Calculated properties

CZGS (P$\bar{4}$2m, no. 111) was studied in derived from AFQMC on cohesion (with the RPA's size correction), where its correlation component E$_{coh}$^corr of the cohesive energy equals 1.75 eV atom⁻¹.